[r2SCAN on r2SCAN+rVV10 geometries] hydroxylated (-111) face of monoclinic-phase HfO2 bearing 2.3 terminal and 2.3 bridging OH groups per square nanometer, surface O atom (bonded to 3 Hf, and to Zr of the adsorbate; 1.1 Å below the adsorbate-free surface's top heavy atom) beside intact adsorbed Zr(NMe2)4, at a coverage of 0.76/nm² (remark: at best metastable, as a reacted form is lower): net Bader charge of the oxygen atom in the ground state = -1.36 e, O Bader charge (core-hole state, incl. hole charge) = -0.83 e
[r2SCAN on r2SCAN+rVV10 geometries] amorphous SiO2 with a surface Si-CH3 density of 4.1 nm⁻², surface O atom (bonded to 2 Si; 1.6 Å below the surface's top heavy atom; one of 14 alike) (remark: one small patch, and a learned potential made the glass): net Bader charge of the oxygen atom in the ground state = -1.64 e, O Bader charge (core-hole state, incl. hole charge) = -0.92 e, initial-state ΔBE(O 1s) range across like atoms (max − min) = 0.63 eV